compound	symmetry	method	result
BaCa₂PN	No. 9	r2SCAN meta-GGA	maximum thickness-extensional electromechanical coupling coefficient k_t² 13.0 %; highest effective piezoelectric coefficient d33 along any direction 25.0 pC/N; highest longitudinal piezoelectric stress constant 1.44 C/m2; maximum longitudinal piezoelectric voltage coefficient 103.9 mV m/N; piezoelectric d coefficient for hydrostatic loading 17.8 pC/N; max. piezoelectric d_shear over all cuts 37.5 pC/N
LiBI₄	No. 82	r2SCAN+rVV10	maximum thickness-extensional electromechanical coupling coefficient k_t² 0.3 %; maximum e33 over all orientations 0.05 C/m2
Ag₃(SeO₄)Cl	No. 215	r2SCAN meta-GGA	maximum thickness-extensional electromechanical coupling coefficient k_t² 2.2 %; highest longitudinal piezoelectric stress constant 0.39 C/m2
Ca₂MgGaN₃	No. 8	r2SCAN meta-GGA	maximum thickness-extensional electromechanical coupling coefficient k_t² 1.4 %; highest effective piezoelectric coefficient d33 along any direction 3.6 pC/N; highest longitudinal piezoelectric stress constant 0.59 C/m2; maximum longitudinal piezoelectric voltage coefficient 26.1 mV m/N; piezoelectric d coefficient for hydrostatic loading 2.6 pC/N; max. piezoelectric d_shear over all cuts 7.8 pC/N
CaZnAsH	No. 156	r2SCAN meta-GGA	maximum thickness-extensional electromechanical coupling coefficient k_t² 8.5 %; highest effective piezoelectric coefficient d33 along any direction 16.1 pC/N; highest longitudinal piezoelectric stress constant 1.09 C/m2; highest e31,f of a substrate-clamped film 0.76 C/m2; maximum longitudinal piezoelectric voltage coefficient 84.5 mV m/N; maximum energy harvesting figure of merit e31,f²/ε 3.6 GPa